When Ni₄YSi (space group Cmmm, No. 65) is calculated with r²SCAN, the lattice constant a is 5.032 Å, the lattice constant b is 8.117 Å, the lattice constant c is 3.913 Å, the density is 7.311 g/cm³, the mean distance to the nearest neighbour is 2.428 Å and the mean distance from Si to its 8 nearest neighbours is 2.364 Å.